First-principles data

Q: What does r2SCAN+rVV10//rev-vdW-DF2 give for the CH$_3$N(C)CH$_3$ + O → CH$_3$N(C)CH$_2$ + OH reaction with all species adsorbed on Ru(0001) (remark: not checked against measurements)?
A: The reaction energy with each species adsorbed separately is 0.75 eV.

Task: estimate the optB88-vdW//r2SCAN+rVV10 result for the reaction BuSH → SBu* + H* (by S-H scission; BuSH = butanethiol) on bare (110) face of molybdenum (surface cell area 1.12 nm²) (remark: not checked against measurements).
Answer: E(adsorbed products) − E(separated reactants) -3.40 eV